Simulation summary

* CoNiSi4 in R-3m, (11-20) surface, 5.7 Å film: PBE density of states within about 0.2 eV of the Fermi level 0.589 states/eV per atom
* Hf1 N3 V1 Zr1 in P3m1, #156: r2SCAN (remark: doubtful) density of states within about 0.2 eV of the Fermi level 0.500 states/eV per atom